Pb2Mg2SSe3 [P3m1], in the unit cell of Pb2Cd2SSe3
functional: r²SCAN
conduction-band effective mass: 0.47 m0

Al3N2As [Cmc2_1], +2.25% equibiaxial strain in (001)
functional: LDA
conduction-band effective mass: 0.33 m0